Simulation summary

HSE06 (relaxed in HSE06) run on extra H2O (molecular or dissociated to form two hydroxyls) in amorphous InGaZnO4 (remark: a learned potential made the glass; not checked against measurements, and a related check on crystals missed) finished: standard deviation over sites beside voids of the energy as two hydroxyls less that as the whole molecule = 0.16 eV